DFT results

Cu6SbAsSe8 (Amm2, No. 38), +0.75% (001) biaxial strain
functional: r²SCAN
a: 7.990 Å
lattice constant b: 8.003 Å
unit-cell parameter c: 11.09 Å
density: 5.667 g/cc
nearest-neighbor distance averaged over all atoms: 2.412 Å
minimum first-shell distance around As: 2.481 Å

Co2PtNi (C2/m, No. 12)
functional: PBEsol
a: 8.435 Å
lattice constant b: 2.593 Å
unit-cell parameter c: 4.367 Å
density: 13.15 g/cc
nearest-neighbor distance averaged over all atoms: 2.483 Å
conventional-cell β: 100.6 degrees